Computed values

formula; symmetry; case; theory; result
CGe₅Si₆; P3m1, no. 156; under biaxial strain of -1.5% in the (0001) plane; DFT-PBEsol; "density of states within about 0.4 eV of the Fermi level 0.097 states/eV per atom; mean in-plane stress, positive in tension -3.008 GPa"
C₂SiW; P3m1, no. 156; under uniaxial strain of -1.5% in the [112̄0] direction, other dimensions fixed; DFT-r2SCAN; density of states within about 0.4 eV of the Fermi level 0.312 states/eV per atom
O₄TiV; C2/c, no. 15; -; DFT-PBE; "density of states within about 0.4 eV of the Fermi level 0.358 states/eV per atom; spin polarisation near the Fermi level 86.84 %; largest spin moment on one atom 0.898 μB; energy relative to the Pmn21 order 2.726 meV/atom"
Hf₃N₆Ta₂W; P6̄, no. 174; -; DFT-PBE; density of states within about 0.4 eV of the Fermi level 0.229 states/eV per atom
PbSi5Ge4C2; Cm; +0.5% biaxial strain in the (001) plane; DFT (LDA); density of states within about 0.4 eV of the Fermi level 0.114 states/eV per atom
ordered Hf₀.₂Ti₀.₈Se₂; P3̄m1, no. 164; under biaxial strain of +1.2% in the (0001) plane; DFT-PBE; density of states within about 0.4 eV of the Fermi level 0.293 states/eV per atom
Mo₃S₈Ta; Imm2, no. 44; -1% [010] uniaxial strain; PBE+D3(BJ); "density of states within about 0.4 eV of the Fermi level 0.228 states/eV per atom; energy relative to the unstrained cell 0.535 meV/atom; uniaxial stress, positive in tension -0.756 GPa"
Co₂Cu₂IrPt; P3m1, no. 156; +1.5% [0001] uniaxial strain; DFT-r2SCAN; "density of states within about 0.4 eV of the Fermi level 0.746 states/eV per atom; spin polarisation near the Fermi level -51.47 %; largest spin moment on one atom 2.046 μB"